Computed values

Bi₄TeSe₂ (R3̄m, no. 166)
functional: r²SCAN+D4
atomic volume: 32 Å³/atom

PbAuO₂ (P1̄, no. 2)
functional: vdW-DF3-opt2
atomic volume: 17 Å³/atom

Gd₅S₇ (C2/m, no. 12)
functional: r²SCAN+rVV10
atomic volume: 23 Å³/atom

La₂MgPdO₆ (P2₁/c, no. 14)
functional: r²SCAN
atomic volume: 12 Å³/atom

PaRu₂Ga (P4/mmm, no. 123)
functional: r²SCAN
atomic volume: 17 Å³/atom

Mg₂Co₃Si (R3̄m, no. 166)
functional: r²SCAN
atomic volume: 13 Å³/atom

Th6PdC4 (Cmcm)
functional: r²SCAN
atomic volume: 21 Å³/atom

Tc2N (P63/mmc)
functional: GGA-PBEsol
atomic volume: 11 Å³/atom

silicon monotelluride (Cmc2₁, no. 36)
functional: rev-vdW-DF2
atomic volume: 28 Å³/atom

CaCo₂O₄ (Pnma, no. 62)
functional: r²SCAN+rVV10
atomic volume: 9 Å³/atom

SmTaN2 (P63/mmc)
functional: r²SCAN
atomic volume: 13 Å³/atom

Sm₃Au₃Bi₄ (I4̄3d, no. 220)
functional: HSE06
atomic volume: 26 Å³/atom

Ga₂GeSe (I4̄2d, no. 122)
functional: r²SCAN+rVV10
atomic volume: 23 Å³/atom

monazite-type neodymium orthoarsenate
functional: r²SCAN
atomic volume: 13 Å³/atom

Ti₁₀HgPbSb₄ (I422, no. 97)
functional: r²SCAN
atomic volume: 19 Å³/atom

ZrNiAl-type LaPdSn
functional: r²SCAN
atomic volume: 24 Å³/atom